Calculated properties

the elementary step CH2OH* + * → HCHO* + H* on Rh(111) was studied in harmonic transition-state theory on rev-vdW-DF2 (remark: this method missed its lab check on barriers), where its log10 of the forward rate constant in s⁻¹ (200 °C) equals 7.4, its log10 of the forward rate constant in s⁻¹ (300 °C) equals 8.4, its log10 of the forward rate constant in s⁻¹ (400 °C) equals 9.1 and its log10 of the backward rate constant in s⁻¹ (300 °C, per site at unit coverages) equals 5.7. Within harmonic transition-state theory on optB88-vdW//rev-vdW-DF2, the reaction CCHCO* → CHC* + CO* on Ir(111) precovered with 4.8 CH3C per nm² (1.03 nm² cell) (remark: the same calculation in rev-vdW-DF2 missed its lab check on clean surfaces' barriers) is found to have a log10 of the forward rate constant in s⁻¹ (200 °C) of 4.9, a log10 of the forward rate constant in s⁻¹ (300 °C) of 6.5, a log10 of the forward rate constant in s⁻¹ (400 °C) of 7.6 and a log10 of the backward rate constant in s⁻¹ (300 °C, per site at unit coverages) of 4.6. Within harmonic transition-state theory on optB88-vdW//rev-vdW-DF2, *CH3CH2C(O)CHCCHC + *O → *CH3CHC(O)CHCCHC + *OH on Ru(0001) (remark: the same calculation in rev-vdW-DF2 missed its lab check on barriers; the barrier may be too low, as DFT didn't follow the whole path) is found to have a log10 of the forward rate constant in s⁻¹ (200 °C, per site at unit coverages) of 0.7, a log10 of the forward rate constant in s⁻¹ (300 °C, per site at unit coverages) of 2.9, a log10 of the forward rate constant in s⁻¹ (400 °C, per site at unit coverages) of 4.4 and a log10 of the backward rate constant in s⁻¹ (300 °C, per site at unit coverages) of 7.5. Within harmonic transition-state theory on rev-vdW-DF2, *CHCHCHCHCCC + *O → *CCHCHCHCCC + *OH on Mo(110) (remark: this method missed its lab check on barriers) is found to have a log10 of the forward rate constant in s⁻¹ (200 °C, per site at unit coverages) of -0.7, a log10 of the forward rate constant in s⁻¹ (300 °C, per site at unit coverages) of 1.7, a log10 of the forward rate constant in s⁻¹ (400 °C, per site at unit coverages) of 3.4 and a log10 of the backward rate constant in s⁻¹ (300 °C, per site at unit coverages) of 7.5.